| formula | system | method | remark | infrared intensity I_⊥ (per cell, field perpendicular to the surface plane) [km/mol] |
|---|---|---|---|---|
| a-SiO₂ (4.1 OH/nm²) | band of the bend of OH bonded to Si (mixed with the Si-O stretch of OH bonded to Si; motion of the slab's own bonds; the 2nd highest in wavenumber of 3 such; one mode per cell) at the reacting site before the step O-H* + O-Si(nPr)Cl2* → (O)2Si(nPr)Cl* + HCl (earlier: Si(nPr)Cl3 binds at O-H and loses Cl as HCl), 1.5 nm² cell | GGA-PBEsol | not checked against measurements; one small patch, and a learned potential made the glass | 120 |